DFT results

tetragonal FeSb2O6 (space group P4_2/mnm)
functional: DFT (r2SCAN)
electronic density of states near the Fermi level (within about 0.4 eV): 0.149 states/eV per atom
spin polarisation near the Fermi level: -81.02 %
maximum atom-resolved spin moment: 3.673 Bohr magnetons

trigonal Ti3MoAl2 (space group P-3m1), (10-10) surface, 7.7 Å thick
functional: DFT (PBEsol)
work function: 3.98 eV

orthorhombic Cu2Ag3Al4 (space group Fmm2)
functional: PET-OMat-S (machine-learned potential)
bulk modulus B: 96 GPa

triclinic In3N2P (space group P1), O_N center (site 3 of 4), 1 out of 8
functional: WC
remark: doubtful: it includes the strain energy of another functional's geometry
ΔE_sub: -2.07 eV

PtAg5 (space group P-6m2)
functional: optB88-vdW
remark: doubtful
electronic density of states near the Fermi level (within about 0.4 eV): 0.348 states/eV per atom

orthorhombic Ti2IrRh (space group Cmcm)
functional: DFT (r2SCAN)
average volume per atom: 15.3 Å³/atom

tetragonal GeP (space group I4mm), neutral P-on-Ge antisite, 32-atom cell
functional: DFT (PBEsol)
electronic density of states near the Fermi level (within about 0.4 eV): 0.243 states/eV per atom

cubic HoCu2In (space group Fm-3m), Mn_Cu center, 1 out of 16
functional: DFT (r2SCAN)
remark: doubtful: the cells may be in different spin or electronic states, so their differences needn't come from the stated change
electronic density of states near the Fermi level (within about 0.4 eV): 0.694 states/eV per atom
spin polarisation near the Fermi level: -54.91 %

triclinic Li6CuB4O10 (space group P1), neutral V_O center (site 9 of 10), 42 atoms per supercell
functional: DFT (PBEsol)
remark: doubtful: the moment doesn't fit the electron count, so bands are partly filled on this k-mesh
net spin magnetisation per cell: 0.692 Bohr magnetons
maximum atom-resolved spin moment: 0.268 Bohr magnetons

rhombohedral ordered CdAl1.5In0.5O4 (space group R-3m)
functional: sX-LDA
computed bandgap energy: 3.36 eV

tetragonal MgLa3In12 (space group P4/mmm)
functional: DFT (PBEsol)
electronic density of states near the Fermi level (within about 0.4 eV): 0.454 states/eV per atom

Sr3Sc2O5Te (space group P4/mmm), P substituting for O (4-fold site), 20% P
functional: DFT (r2SCAN)
average of the 2 shortest interatomic distances from the doping site: 2.642 Å
ΔV/V (per-atom volumes): 25.54 %